At the vdW-DF-cx level, TiRuFeAl (F-43m) shows a density of states within about 0.4 eV of the Fermi energy of 0.968 states/eV per atom, a spin polarisation near the Fermi level of -39.62 % and a largest atomic spin magnetic moment of 0.758 μ_B.
At the r2SCAN level, the Ta_V defect in 1T-VS2 (P-3m1, No. 164) (site fraction 1/9) shows a density of states within about 0.4 eV of the Fermi energy of 0.480 states/eV per atom, a spin polarisation near the Fermi level of 77.11 %, a net spin magnetisation per cell of 8.968 μ_B and a largest atomic spin magnetic moment of 1.198 μ_B.
At the r2SCAN level, LaRhP (I41md, No. 109) shows a density of states within about 0.4 eV of the Fermi energy of 0.542 states/eV per atom.
At the r2SCAN level, the V_Mo^0 defect (13-fold site) in Hf5Mo5Ge6 (P321, No. 150) (32-atom simulation cell) shows a density of states within about 0.4 eV of the Fermi energy of 0.580 states/eV per atom.
At the r2SCAN+SOC level, BaCuAlSi2 (I-4m2, No. 119) shows a density of states within about 0.4 eV of the Fermi energy of 0.219 states/eV per atom.
According to r2SCAN+SOC, MgTiCu4In2 (P4/mmm, No. 123) has a density of states within about 0.4 eV of the Fermi energy of 0.332 states/eV per atom.
According to PBEsol, the Mn_Co defect in gamma′-TaCo3 (site fraction 1/24) has a density of states within about 0.4 eV of the Fermi energy of 1.067 states/eV per atom, a spin polarisation near the Fermi level of -0.35 %, a net spin magnetisation per cell of 1.501 μ_B and a largest atomic spin magnetic moment of 1.486 μ_B.
At the PBEsol level, the Cu_Cr defect in MgCrPd6 (Pmmm, No. 47) (site fraction 1/4) shows a density of states within about 0.4 eV of the Fermi energy of 0.986 states/eV per atom, a spin polarisation near the Fermi level of 6.25 %, a net spin magnetisation per cell of 2.807 μ_B and a largest atomic spin magnetic moment of 2.837 μ_B.
At the WC level, Ba4Mg4Al3Ga (I4mm, No. 107) shows a density of states within about 0.4 eV of the Fermi energy of 0.737 states/eV per atom.
At the revTPSS level, the V_Mg^0 defect in Mg2Ir2Si (P4/mbm, No. 127) (40-atom simulation cell) shows a density of states within about 0.4 eV of the Fermi energy of 0.362 states/eV per atom.
At the r2SCAN level, the P_Sb defect in Au7AgIn2Sb2 (C2/m, No. 12) (site fraction 1/4) shows a density of states within about 0.4 eV of the Fermi energy of 0.379 states/eV per atom.
According to v2-sregTM, TiV2Sb (P42/mmc) has a density of states within about 0.4 eV of the Fermi energy of 1.208 states/eV per atom.